- Al(CH3CH(CH2)CH3)Br2_ads → AlBr2_ads + CH3CH(CH2)CH3_ads on Al-terminated D023-ZrAl3(110): optB88-vdW//rev-vdW-DF2 (remark: the same calculation in rev-vdW-DF2 missed its lab check) activation energy from the adsorbed reactant 0.46 eV, transition-state energy relative to the gas-phase reactant -1.75 eV
- Si(110), with one H on each top Si atom, etch step (*Si)(*SiH)2SiBr + H2O(g) → (*Si)(*SiH)SiBr(OH) + *SiH2 (H2O breaking the Si-Si chain bond), 1.25 nm² cell: r2SCAN+rVV10 Si-O distance at the transition state (a bond that the reaction forms) 1.80 Å, Si-H distance at the transition state (a bond that the reaction forms) 1.67 Å, scissile O–H bond length in the transition structure 1.42 Å, scissile Si–Si bond length in the transition-state geometry 2.63 Å, ν_imag(TS) (lower bound) 863 1/cm
- pristine (001) facet of m-ZrO2, C atom (in C3H9Si; bonded to 3 H and Si; one of 3 alike) of reacted SiMe3Cl (split into C3H9Si (on O) and Cl (on Zr)), at a coverage of 0.93/nm²: r2SCAN ΔSCF on r2SCAN+rVV10 geometries (remark: its lab check passed, but had no case like this; the surface is metastable, as it has a lower form; other products may be lower) C 1s core-level binding energy (CLBE, from the surface's pre-adsorption vacuum level, aligned to one measured peak) 289.23 eV
- reaction Rh(acac)(cod)* → Rh(cod)* + acac* on Rh(111) precovered with 11.4 Al per nm², 1.57 nm² cell, acac: acetylacetonate, cod: 1,5-cyclooctadiene: rev-vdW-DF2 (remark: this method missed its lab check on clean surfaces' barriers; the layer has a lower arrangement that the search missed; the search may have missed a lower arrangement of the layer) transition-state energy relative to the gas-phase reactant -4.08 eV
- Al2O3/cation-terminated In0.5Ga0.5As(001), O atom (bonded to 3 Al at 1.72 to 1.88 Å; 3.5 Å from the defect's centre; 2.8 Å into the amorphous Al2O3 from the interface) at a Ga dangling bond (backed by two As and one O) with added F (charge 0; at the interface) in a stack: PBEsol ΔSCF on HSE06 geometries (remark: atoms' shifts narrowly missed their lab check; one small model of the interface; the alloy is an ordered stand-in) defect-induced shift in the O 1s binding energy of the same atom -0.24 eV, initial-state O 1s binding energy shift relative to the same atom in the defect-free structure -0.38 eV, final-state term of ΔE_B(O 1s) relative to the same atom in the defect-free model 0.14 eV
- rocksalt magnesia, nearest-neighbor N_O–V_Mg pair, charge -1, spin 1, about C2v symmetry, nucleus: O with 6 Mg at 2.10 to 2.11 Å, 5.93 Å from the atom with the most spin, mean of 2 alike: HSE06 hybrid DFT ¹⁷O isotropic hyperfine coupling constant -0.19 MHz, anisotropic ¹⁷O hyperfine coupling constant b (A∥ = a + 2b) -0.20 MHz, ¹⁷O C_Q -0.15 MHz, asymmetry parameter η 0.46, integrated spin magnetization in the atom's Voronoi volume 0.002 electrons, N_p↑ − N_p↓ in the atom's PAW sphere 0.002 electrons
- substrate-free 1L 2H-WSe2 with one Nb adatom: dielectric-dependent range-separated hybrid r2SCAN (remark: the same atoms are lower as another defect; a charge is only barely stable; such values missed their lab check) double donor level (2+/+) above E_v 0.07 eV, double donor level (2+/+) below E_c 2.51 eV, vacuum-referenced (+2/+1) charge transition level -5.70 eV
- amorphous InGaZnO4, O atom (bonded to 2 In and 1 Zn; 3.52 Å from the defect) at an O vacancy with one H 3.5 Å away (charge -1; as H on metal; the missing O was bonded to 3 In and 1 Zn; the metals nearest to the vacant site are Zn at 1.5 Å, Zn at 1.7 Å, Zn at 1.8 Å, Zn at 2.4 Å and Zn at 3.2 Å): LAK on r2SCAN geometries (remark: such values missed their lab check; a learned potential made the glass; metals trap two of the electrons, and in HSE06 such forms are almost never as stable as charge +1; includes a lasting rearrangement of the glass) ¹⁷O C_Q 4.39 MHz
- protolytic elimination of CH4 from SiH(CH3)2(NH2) + NH3 to form SiH(CH3)(NH2)2 in the gas phase: transition-state theory with Eckart tunneling on PW6B95-D3(BJ)//ωB97X-D3(BJ) (remark: the same calculation in ωB97M-V missed its lab check on rates) log10 rate constant (cm3 molecule-1 s-1, 100 °C, high-P limit) -39.2, log10 rate constant (cm3 molecule-1 s-1, 200 °C, high-P limit) -33.9, log10 rate constant (cm3 molecule-1 s-1, 300 °C, high-P limit) -30.4, log10 rate constant (cm3 molecule-1 s-1, 400 °C, high-P limit) -27.9
- zinc-blende InP (F-43m), Si on In's site next to a vacancy of In, in its lowest form at each charge: r2SCAN meta-GGA relaxation volume for q = -1, E_F at the VBM -34.4 Å^3, relaxation volume at charge -1, Fermi level at the bottom of the conduction band -48.1 Å^3, lowest (most negative or least positive) strain derivative of the formation energy among defect orientations, (001) biaxial tension, charge state -1, Fermi level at the valence band maximum 107 meV/%, (dE_f/dε_∥)_max over orientations, (001) biaxial strain, tension positive, q = -1, E_F = E_VBM 152 meV/%, strain derivative of the defect formation energy for uniaxial stress along [110] (tensile strain positive), charge state -1, E_F at the VBM, minimum over defect orientations 27 meV/%, max ∂E_form/∂ε for [110] uniaxial stress, tension positive, maximum taken over orientations, charge state q = -1, ε_F = VBM 94 meV/%
- Al(C2H5)2F on the mixed aluminum/ruthenium-terminated RuAl (110) surface: rev-vdW-DF2 d_C–C of the adsorbed species 1.53 Å, aluminum–fluorine bond length in the adsorbate 1.82 Å
- monoclinic HfO2 (P21/c), Mg on Hf's site next to Ta on Hf's site, in its lowest form at each charge: r2SCAN meta-GGA (remark: not checked against measurements) relaxation volume for q = -1, E_F at the VBM -2.8 Å^3, relaxation volume at charge -1, Fermi level at the bottom of the conduction band -3.7 Å^3, linear strain dependence of the formation energy under in-plane biaxial tension on (001), defect charge -1, Fermi level pinned at the valence band edge 52 meV/%, strain sensitivity of the charged-state formation energy at the VBM, q = -1, uniaxial tensile stress along [100], signed per unit tensile strain -24 meV/%